Computed values

BaLi₂GeS₄ (space group I4̄2m, No. 121) was studied in r2SCAN meta-GGA, where its energy of formation equals -1.5 eV/atom.

Within r2SCAN+rVV10, Ca3ThN3 (space group Pm-3m) is found to have an energy of formation of -1.3 eV/atom.

W35C37 (space group Amm2) was studied in r2SCAN meta-GGA, where its energy of formation equals -0.1 eV/atom.

Within PBE0, NaCl-type BaTe is found to have an energy of formation of -2.1 eV/atom. Experiment gives it a formation enthalpy of -266 kJ/mol (NaCl type (B1), 298 K).